Simulation summary

compound, system, functional, remark, result
fcc iridium(111) electrodes sandwiching roughly 10 Å of melt-quenched Ta₃SiN₂, "lowest-energy of 3 small samples, listed bottom to top, close-packed rows parallel, both leads aligned", r2SCAN, a learned potential made the glass, mean net Bader charge on interlayer Ta 1.55 e; mean net Bader charge on interlayer Si 0.08 e; mean net Bader charge on interlayer N -1.73 e
the bcc W(110) / about 10 Å of melt-quenched Ta3SiN2 / bcc W(110) junction, "the lowest in energy of 3 small samples, listed from the bottom up, close-packed rows parallel", r2SCAN, a learned potential made the glass, mean net Bader charge on interlayer Ta 1.23 e; mean net Bader charge on interlayer Si -0.45 e; mean net Bader charge on interlayer N -1.75 e
fcc rhodium(111) electrodes sandwiching roughly 5 Å of melt-quenched TaN, "lowest-energy of 3 small samples, listed bottom to top, close-packed rows parallel, both leads aligned", r2SCAN, a learned potential made the glass, mean net Bader charge on interlayer Ta 2.03 e; mean net Bader charge on interlayer N -1.59 e
CsCl-type RuAl(110) / about 10 Å of melt-quenched Ta3SiN2 / CsCl-type RuAl(110) junction, "lowest total energy among 3 small samples, stack order bottom → top, close-packed rows aligned parallel", r2SCAN, a learned potential made the glass, mean net Bader charge on interlayer Ta 1.43 e; mean net Bader charge on interlayer Si -0.44 e; mean net Bader charge on interlayer N -1.72 e